First-principles data

InGaZnO4 (amorphous, quench rate = 270 K/ps), Ga atom (bonded to 4 O; 3.54 Å from the defect) at an O vacancy (charge +2; the missing O was bonded to 3 In and 1 Ga; nearest metals In at 2.2 Å, In at 2.3 Å, Ga at 2.3 Å, In at 2.7 Å and In at 3.4 Å) | HSE06 on r²SCAN geometries (remark: such values missed their lab check; a learned potential made the glass; the structure isn't a minimum in HSE06) | C_Q (e²qQ/h) of ⁷¹Ga -18.1 MHz
polar o-phase (Pca21) Hf0.5Zr0.5O2 (001) layer between two grounded Co-terminated CoSi2 (001) contacts, 8 cation planes thick, ordered alloy, fluorite-type CoSi2 strained to fit the film, abrupt single-domain model, polarization counted from cubic fluorite, polarized from bottom to top, with one O moved from the film's outermost layer into the electrode at the top interface, one per 53 Å², neutral cell | RPBE on r²SCAN+rVV10 geometries (remark: not checked against measurements; the electrode is strained by up to 5.1%; an unfinished lab check has two electrodes in the wrong order) | reaction energy for oxygen transfer from the film into the electrode 3.26 eV
gas-phase dissociation ZrCl(OMe) → ZrCl + OCH3 | CCSD(T)//ωB97X-D3(BJ) (remark: not checked against measurements; a ground state's spin is unsure) | bond dissociation energy at 0 K 5.45 eV
the gas-phase reaction SiMe4 + NH3 → SiMe3(NH2) + CH4 | ωB97M-V//PBE0-D3(BJ) (remark: not checked against measurements; the barrier from the reactants' complex may be much higher) | enthalpy of activation at 298 K (one step, relative to separated reactants) 217.8 kJ mol⁻¹ | activation Gibbs energy ΔG‡ at 298 K and 1 bar for a single step, with separated reactants as the zero of energy 254 kJ mol⁻¹ | activation Gibbs energy ΔG‡ at 500 K and 1 bar for a single step, with separated reactants as the zero of energy 280 kJ mol⁻¹ | activation Gibbs energy ΔG‡ at 700 K and 1 bar for a single step, with separated reactants as the zero of energy 307 kJ mol⁻¹
cleavage of the Si–Si bond in the Si cluster model Si(OH)3-SiH3 by NH3 in water, 3 added explicit waters, c(etchant) = 1 mol/L, along the associative path | DLPNO-CCSD(T)/CBS//B3LYP-D4 plus ωB97M-V/SMD solvation (remark: this method missed its lab check) | ΔG(separated reactants → reactant complex) at 25 °C 13.3 kJ mol⁻¹ | activation free energy from the separated reactants to the first transition state (Si–N bond formation) at 25 °C 53.3 kJ mol⁻¹ | relative free energy ΔG of the adduct IM1 at 25 °C (separated reactants taken as zero) 49.3 kJ mol⁻¹ | Gibbs energy change from the separated reactants to transition state 2 (Si–Si bond scission) at 25 °C 107.5 kJ mol⁻¹ | ΔG of the second intermediate vs. separated reactants (bond broken, new group bound to the center, 25 °C) 85.3 kJ mol⁻¹ | free energy of the third activated complex (H transfer) relative to the sum of the individual reactant free energies at 25 °C 87.7 kJ mol⁻¹
4-formula-unit SrTiO3 perovskite supercell with 1 La substituted for Sr and 1 Al for Ti, energetically most favorable arrangement found, (001) epilayer at 0% biaxial strain, P1 space group, pseudocubic frame with a ≤ b | r²SCAN+rVV10 (remark: not checked against measurements; for one orientation of the dopants) | unit-cell dimension a 3.865 Å | lattice constant b 3.865 Å | lattice parameter c 3.881 Å | V/Z 57.98 Å3 | mean angle subtended at a shared anion by adjacent octahedral cations 172.0 ° | maximum deviation of the cell angles from 90° 0.1 °
diamond cubic Si (space group Fd-3m), Pt on Si's site, net spin 1 μB at charge +1 and 0 μB at charge 0 | HISS (remark: the spin is unsure; such values missed their lab check) | reorganization energy in charge state +1, from the optimized geometry of charge state 0 0.18 eV | Huang–Rhys factor on the q = +1 potential energy surface, starting from the q = 0 structure 13 | effective phonon energy at charge +1, +1/0 configuration coordinate 14 meV | reorganization energy in charge state 0, from the optimized geometry of charge state +1 0.19 eV | Huang–Rhys factor on the q = 0 potential energy surface, starting from the q = +1 structure 9.5 | effective phonon energy at charge 0, +1/0 configuration coordinate 20 meV
surface dissociation step CH3OH* + * → CH3O* + H* on Al/Ir-terminated IrAl(110) | rev-vdW-DF2 (remark: this method missed its lab check) | forward activation barrier from the adsorbed reactant 0.45 eV | saddle-point energy with respect to the gaseous reactant -0.32 eV
gas-phase protolysis Ni(CH2CHCH2)Cp + CH3OH → Ni(CH3O)Cp + CH3CHCH2 | transition-state theory with Eckart tunneling on ωB97M-V//ωB97X-D3(BJ) (remark: this method missed its lab check on rates; needs a change of spin, so may be far slower) | common logarithm of the high-pressure-limit reaction probability per collision at 100 °C on the triplet potential energy surface -11.9 | common logarithm of the high-pressure-limit reaction probability per collision at 200 °C on the triplet potential energy surface -10.3 | common logarithm of the high-pressure-limit reaction probability per collision at 300 °C on the triplet potential energy surface -9.2 | common logarithm of the high-pressure-limit reaction probability per collision at 400 °C on the triplet potential energy surface -8.4
non-polar orthorhombic (Pbcn) HfO2 with Ce on 12.5% of the cation sites, with the dopants filling adjacent cation planes in turn, normal to the polar phase's b axis, stress-free, Hf28Ce4O64 cell | r²SCAN+rVV10 | shortest lattice parameter of the pseudocubic cell 4.992 Å | intermediate pseudo-cubic cell parameter 5.228 Å | longest edge of the pseudocubic cell 5.670 Å
gaseous AlMe2(SiMe3), name: dimethyl(trimethylsilyl)aluminium | ωB97X-D3(BJ) | charge on the Al atom from Hirshfeld population analysis (HPA) 0.48 e | net charge on each methyl ligand from Hirshfeld population analysis -0.20 e | Hirshfeld charge on the trimethylsilyl ligand -0.08 e
clean Ru(0001) surface, surface Ru atom (bonded to 9 Ru, and to F of the adsorbate; level with the adsorbate-free surface's top heavy atom; one of 8 alike) beside reacted NF3 (split into N (on Ru) and 3 × F (on Ru)), adsorbed at an areal density of 0.99/nm² | PBEsol ΔSCF on r²SCAN+rVV10 geometries (remark: its lab check passed, but had no case like this; other products may be lower) | Ru 3d5/2 XPS peak position on a Fermi-referenced binding-energy scale calibrated with one measured line 279.78 eV | E_B(Ru 3d5/2) − E_B(substrate Ru 3d5/2) -0.21 eV
one H sitting in an O vacancy of amorphous In-Zn oxide having In:Zn = 1:2, averaged over sites | r²SCAN + transition-state theory (remark: a learned potential made the glass; not checked against measurements; in r2SCAN it would probably ionise first at some sites) | log10(rate/s⁻¹) at T = 100 °C, metal-bound H hopping to another metal by the lowest-barrier path, charge +1 -8.0 | log10(rate/s⁻¹) at T = 250 °C, metal-bound H hopping to another metal by the lowest-barrier path, charge +1 -1.8 | log10(rate/s⁻¹) at T = 400 °C, metal-bound H hopping to another metal by the lowest-barrier path, charge +1 1.6
a-GaZnO (Ga:Zn = 1:5), Ga atom (bonded to 4 O; 3.11 Å from the defect) at an O vacancy (charge +2; the missing O was bonded to 4 Zn; nearest metals Zn at 1.9 Å, Zn at 2.4 Å, Zn at 2.7 Å, Zn at 2.8 Å and Ga at 3.1 Å) | r2SCAN meta-GGA (remark: not checked against measurements; a learned potential made the glass; includes a lasting rearrangement of the glass; without the cell's charged background, about 0.2 eV higher per unit of positive charge; with the core hole its sign may differ) | Ga 1s binding energy shift without final-state effects, relative to the Ga average in the defect-free film -0.21 eV | defect-induced initial-state shift in the Ga 1s binding energy of the same atom 0.10 eV
hydroxylated α-Al2O3(0001) surface with 15.3 bridging OH groups per nm², band of the O-H stretch of OH bonded to two Al (the higher in wavenumber of 2 such; 2 modes per cell) at the reacting site before the step O-H* + HfCl4 → O-HfCl3* + HCl, lateral cell size 1.4 nm² | rev-vdW-DF2 | avg. bond length (stretching bonds) 0.968 Å
ligand-exchange pathway from Ir(CH2CHCH2)(CO)3 + AlCl3 to IrCl(CO)3 + Al(CH2CHCH2)Cl2 in the gas phase | collision-limit rate theory on CCSD(T)//ωB97X-D3(BJ) (remark: not checked against measurements; no saddle was found, and the real rate may be far lower; one step's saddle wasn't found in DFT) | log10 of an upper limit on the rate constant (cm³ molecule⁻¹ s⁻¹) at 100 °C in the high-pressure limit -20.7 | log10 of an upper limit on the rate constant (cm³ molecule⁻¹ s⁻¹) at 200 °C in the high-pressure limit -18.0 | log10 of an upper limit on the rate constant (cm³ molecule⁻¹ s⁻¹) at 300 °C in the high-pressure limit -16.2 | log10 of an upper limit on the rate constant (cm³ molecule⁻¹ s⁻¹) at 400 °C in the high-pressure limit -14.9
Al(CH3)3 adsorbed on Al-terminated RuAl(100) precovered with 1.2 (EtCp) per nm², simulation cell of 1.61 nm² in the surface plane | optB88-vdW//rev-vdW-DF2 (remark: the same calculation in rev-vdW-DF2 missed its lab check on clean surfaces; the search may have missed a lower arrangement of the layer; the clean surface's cell may differ in width) | change in E_ads with respect to the pristine surface (positive = less strongly bound) -0.01 eV
silanol-terminated alpha-cristobalite SiO2 (101) surface, 4.9 OH nm⁻², all single silanols, etch step (*NH)2(*O)SiF + HF(g) + HF(g) → (*NH)(*O)SiF2···*NH2 + HF(g) (HF adding across the Si-N back bond, with a second HF as the proton's relay; NH in place of two of the site's O neighbours), lateral cell area of 1.63 nm² | r²SCAN+rVV10 (remark: this method missed its lab check on barriers; a higher saddle may lie on the way; the saddle covers only a later part of the step; the saddle covers only part of the step) | reverse activation barrier relative to the adsorbed products 0.34 eV
MFM capacitor at V = 0 (film: Pca21 Hf0.5Zr0.5O2 (001), both electrodes: Mo (110)), abrupt single-domain model, ordered alloy of 8 cation layers, bcc Mo coherently strained to the film, cubic fluorite as the polarization reference, full La substitution of the terminal cations and 1/2 O vacancies per terminal cation at the top interface, polarized downward | r²SCAN+rVV10 (remark: not checked against measurements) | bulk-normalized out-of-plane polarization at the film's midplane 88 %
N on Se's site beside a vacancy of Se across the layer in free-standing monolayer 2H-WSe2 | rev-vdW-DF2 (remark: not checked against measurements) | association energy for neutral pair from neutral constituents (positive = bound) 0.52 eV
monoclinic (P21/c) HfO2 with N on 1.56% of the anion sites and F on 1.56% of the anion sites, Hf32O62NF supercell, cell shape and volume relaxed to zero stress | r²SCAN+rVV10 | crystallographic density 10.176 g/cm³ | effective polar phonon frequency 348 cm⁻¹
gas-phase dissociative ionization e⁻ + SiF3(OtBu) → SiF2(OtBu) + F⁺ + 2 e⁻ | B2GP-PLYP-D3(BJ)//ωB97X-D3(BJ) (remark: not checked against measurements) | E_th (thermochemical, 0 K) 24.36 eV
ZnO, substitutional arsenic impurity at the zinc site, BTE-RTA, T = 300 K, q = +3, n_def = 1e20 cm⁻³, carrier-phonon scattering not included | PBEsol (partly with r²SCAN force constants) + T-matrix and Boltzmann transport (remark: the same calculation in r2SCAN missed its lab check on dopants that give free carriers; the defect's scattering is probably a little low) | frequency below which phonons carry 50% of the heat 1.5 THz | MFP at the 50% point of the phonon thermal conductivity accumulation function 170 nm
12.5 cat% Ge-doped t-ZrO2 (P42/nmc) with dopants filling, one after another, neighboring cation layers normal to the polar-phase a axis, Zr28Ge4O64 supercell, cell shape and volume relaxed to zero stress | r²SCAN+rVV10 (remark: not checked against measurements) | shortest lattice parameter of the pseudocubic cell 5.076 Å | intermediate pseudo-cubic cell parameter 5.078 Å | longest edge of the pseudocubic cell 5.170 Å